formula; symmetry; system; theory; remark; lowest zone-center optical phonon frequency (negative if imaginary) [cm⁻¹]
CsAgSnCl6; P312; -; hybrid DFT (HSE06); -; 24.34
ScHfRh2; Fm-3m; -; SevenNet-l3i5 (machine-learned potential); -; 54.96
LaMnBiO6; P312; -; DFT-PBEsol; not the ground state; 102.8
GeS2; P3121; +1.5% biaxial strain in the (0001) plane, other dimensions held; DFT-PBEsol; -; 41.78